Calculated properties

rMS-RPBEl gives SiGe(100) surface (space group Pnnm) (11.1 Å film, hydrogen-capped) an electron affinity of 3.39 eV.
LDA predicts that an isolated sheet of lead tin selenide (PbSnSe₂) (space group R3m) (1 layer) has a calculated band gap of 0.71 eV.
GAM predicts that barium iridium bismuth oxide (Ba₂IrBiO₆) (space group P1̄) (remark: doubtful: it includes the strain energy of another functional's geometry) has a formation energy of -1.44 eV/atom.
optB88-vdW predicts that the (100) surface of lanthanum yttrium phosphide (LaY₄P₅) (space group Immm) (8.0 Å film) (remark: doubtful: it includes the strain energy of another functional's geometry) has a surface energy of 1.60 J/m2.
r2SCAN gives intermetallic Ti₂Ru₃Ir₃Al₄ (space group Imm2) a lattice constant a of 4.245 Å, a lattice constant b of 4.269 Å and a lattice constant c of 18.16 Å.
SG4 gives Ca5MgTe6 (space group C2/m) (remark: doubtful: it includes the strain energy of another functional's geometry) a formation energy of -1.44 eV/atom.
HSE06 predicts that intermetallic Ni₃Ag₃Al₂ (space group Pmm2) has a volume of 13.9 Å³/atom.
r2SCAN predicts that the (100) surface of BeHg3Te4 (space group I-42m) (6.3 Å film) has an electron affinity of 4.24 eV.